First-principles data

Hf4SiP (I422)
functional: SevenNet-0 (machine-learned potential)
VRH shear modulus G: 67.91 GPa
Hill Young's modulus EH: 179.5 GPa
elastic tensor component C11: 249.5 GPa
elastic tensor component C12: 105.3 GPa
elastic tensor component C13: 138.8 GPa
elastic tensor component C33: 244.0 GPa

Al2Sn4O11 (P-1)
functional: rVV10
VRH shear modulus G: 59.83 GPa
Hill Young's modulus EH: 155.8 GPa
Poisson's ratio (Voigt–Reuss–Hill average): 0.302

Hg3ZnSTe3 (R3m)
functional: MACE-MPA-0 (machine-learned potential)
VRH shear modulus G: 15.26 GPa
Hill Young's modulus EH: 40.46 GPa
elastic tensor component C11: 63.00 GPa
elastic tensor component C12: 28.40 GPa
elastic tensor component C13: 23.79 GPa
elastic tensor component C33: 70.59 GPa

CaYPS (R3m)
functional: PET-OMAD-S (machine-learned potential)
VRH shear modulus G: 45.76 GPa
Hill Young's modulus EH: 111.8 GPa
elastic tensor component C11: 127.2 GPa
elastic tensor component C12: 34.00 GPa
elastic tensor component C13: 41.24 GPa
elastic tensor component C33: 114.5 GPa

SrMgPt2Si2 (P-3m1)
functional: PET-OMAD-S (machine-learned potential)
VRH shear modulus G: 46.06 GPa
Hill Young's modulus EH: 118.5 GPa
elastic tensor component C11: 199.0 GPa
elastic tensor component C12: 81.35 GPa
elastic tensor component C13: 50.20 GPa
elastic tensor component C33: 115.3 GPa

ordered Mg0.4Cd0.2Zn0.4Te (I-4m2)
functional: PET-MAD-S 1.6 (machine-learned potential)
VRH shear modulus G: 16.99 GPa
Hill Young's modulus EH: 44.64 GPa
elastic tensor component C11: 67.28 GPa
elastic tensor component C12: 18.89 GPa
elastic tensor component C13: 32.74 GPa
elastic tensor component C33: 56.61 GPa

BeAlGaTe3Se (P1)
functional: PET-OMAD-S (machine-learned potential)
VRH shear modulus G: 25.09 GPa
Hill Young's modulus EH: 61.79 GPa
max. Γ phonon freq. (computed cell): 472.7 1/cm
mixing energy relative to BeAl2Te3Se and BeGa2Te3Se in the P1 structure: 0.635 meV per atom
Poisson's ratio (Voigt–Reuss–Hill average): 0.232
longitudinal sound speed in the polycrystalline material: 3.755 km/s

Zr3MoRu2Si3 (Amm2)
functional: PET-OMat-S (machine-learned potential)
VRH shear modulus G: 91.55 GPa
Hill Young's modulus EH: 234.6 GPa
Poisson's ratio (Voigt–Reuss–Hill average): 0.281
longitudinal sound speed in the polycrystalline material: 6.362 km/s
polycrystalline transverse sound velocity: 3.509 km/s
Debye temperature derived from elastic moduli: 459.4 K

YTlTe2 (C2/m)
functional: GGA-PBEsol
VRH shear modulus G: 21.67 GPa
Hill Young's modulus EH: 54.10 GPa
Poisson's ratio (Voigt–Reuss–Hill average): 0.248
longitudinal sound speed in the polycrystalline material: 3.060 km/s
polycrystalline transverse sound velocity: 1.771 km/s
Debye temperature derived from elastic moduli: 182.5 K

LaLuNSeF (C2/m)
functional: GGA-PBEsol
VRH shear modulus G: 30.96 GPa
Hill Young's modulus EH: 80.14 GPa
max. Γ phonon freq. (computed cell): 552.3 1/cm
Poisson's ratio (Voigt–Reuss–Hill average): 0.294
longitudinal sound speed in the polycrystalline material: 3.866 km/s
polycrystalline transverse sound velocity: 2.087 km/s

NaAgMgSnS4 (I-4)
functional: GGA-PBEsol
VRH shear modulus G: 12.48 GPa
Hill Young's modulus EH: 34.36 GPa
elastic tensor component C11: 52.41 GPa
elastic tensor component C12: 42.62 GPa
elastic tensor component C13: 40.73 GPa

tetragonal CaWO4
functional: r²SCAN
VRH shear modulus G: 38.00 GPa
Hill Young's modulus EH: 99.22 GPa
elastic tensor component C11: 152.3 GPa
elastic tensor component C12: 68.44 GPa
elastic tensor component C13: 48.04 GPa
elastic tensor component C33: 135.7 GPa
experimental value: shear modulus = 37.23 GPa (tetragonal, 293 K, Hill average of measured adiabatic single-crystal elastic constants), Young's modulus = 96 GPa, C11 = 143 GPa (single crystal, 293 K), C12 = 55.4 GPa (single crystal, 293 K), C13 = 39.2 GPa (tetragonal, single crystal, 298 K), C33 = 127 GPa (tetragonal, single crystal, 298 K)

Cd2ZnS2Te (Imm2)
functional: PET-OMAD-S (machine-learned potential)
VRH shear modulus G: 18.85 GPa
Hill Young's modulus EH: 50.85 GPa
Poisson's ratio (Voigt–Reuss–Hill average): 0.349
longitudinal sound speed in the polycrystalline material: 3.952 km/s
polycrystalline transverse sound velocity: 1.905 km/s
Debye temperature derived from elastic moduli: 216.1 K

In2GaAl3Sb6 (P3m1)
functional: GGA-PBEsol
VRH shear modulus G: 24.92 GPa
Hill Young's modulus EH: 63.85 GPa
elastic tensor component C11: 84.50 GPa
elastic tensor component C12: 34.90 GPa
elastic tensor component C13: 24.55 GPa
elastic tensor component C33: 100.5 GPa

CuAgGe2N2O2 (Pm)
functional: MACE-MPA-0 (machine-learned potential)
VRH shear modulus G: 34.38 GPa
Hill Young's modulus EH: 86.68 GPa
max. Γ phonon freq. (computed cell): 766.0 1/cm
mixing energy relative to CuGeNO and AgGeNO in the Pmc21 structure: -10.71 meV per atom
Poisson's ratio (Voigt–Reuss–Hill average): 0.261
longitudinal sound speed in the polycrystalline material: 4.485 km/s

KInH2 (Cmcm)
functional: SG4
VRH shear modulus G: 9.62 GPa
Hill Young's modulus EH: 23.95 GPa
max. Γ phonon freq. (computed cell): 1471 1/cm
Poisson's ratio (Voigt–Reuss–Hill average): 0.245
longitudinal sound speed in the polycrystalline material: 3.049 km/s
polycrystalline transverse sound velocity: 1.773 km/s

Fe2Ni3Cu (P4/mmm)
functional: EAM (force field)
VRH shear modulus G: 60.14 GPa
Hill Young's modulus EH: 157.7 GPa
elastic tensor component C11: 258.4 GPa
elastic tensor component C12: 41.13 GPa
elastic tensor component C13: 120.3 GPa
elastic tensor component C33: 173.4 GPa

PdAuIn4 (P4/mmm)
functional: PET-OMat-S (machine-learned potential)
VRH shear modulus G: 25.05 GPa
Hill Young's modulus EH: 65.42 GPa
elastic tensor component C11: 88.53 GPa
elastic tensor component C12: 36.93 GPa
elastic tensor component C13: 42.48 GPa
elastic tensor component C33: 84.65 GPa

BaCa3Pd (Pm-3m)
functional: LDA
VRH shear modulus G: 12.16 GPa
Hill Young's modulus EH: 31.86 GPa
elastic tensor component C11: 50.86 GPa
elastic tensor component C12: 16.46 GPa
elastic tensor component C44: 9.61 GPa
Poisson's ratio (Voigt–Reuss–Hill average): 0.310

Na3SeO4H (P-43m)
functional: MACE-MPA-0 (machine-learned potential)
VRH shear modulus G: 8.79 GPa
Hill Young's modulus EH: 24.35 GPa
elastic tensor component C11: 41.18 GPa
elastic tensor component C12: 32.69 GPa
elastic tensor component C44: 14.23 GPa
Poisson's ratio (Voigt–Reuss–Hill average): 0.386

FeNi2ZnN (P4/mmm)
functional: SevenNet-l3i5 (machine-learned potential)
VRH shear modulus G: 63.71 GPa
Hill Young's modulus EH: 173.0 GPa
elastic tensor component C11: 325.4 GPa
elastic tensor component C12: 123.3 GPa
elastic tensor component C13: 123.5 GPa
elastic tensor component C33: 447.5 GPa

2H-CuGaO2 (P63/mmc)
functional: GGA-PBEsol
VRH shear modulus G: 62.02 GPa
Hill Young's modulus EH: 165.7 GPa
elastic tensor component C11: 245.2 GPa
elastic tensor component C12: 87.74 GPa
elastic tensor component C13: 107.4 GPa

Y2SiGeO7 (P21/m)
functional: MACE-MPA-0 (machine-learned potential)
VRH shear modulus G: 53.47 GPa
Hill Young's modulus EH: 136.8 GPa
max. Γ phonon freq. (computed cell): 959.0 1/cm
mixing energy relative to Y2Si2O7 and Y2Ge2O7 in the P21/m structure: -0.058 meV per atom
Poisson's ratio (Voigt–Reuss–Hill average): 0.279
longitudinal sound speed in the polycrystalline material: 6.384 km/s

ZrVNb2N4 (P3m1)
functional: MACE-MPA-0 (machine-learned potential)
VRH shear modulus G: 155.8 GPa
Hill Young's modulus EH: 396.7 GPa
elastic tensor component C11: 511.6 GPa
elastic tensor component C12: 160.6 GPa
elastic tensor component C13: 190.5 GPa
elastic tensor component C33: 523.2 GPa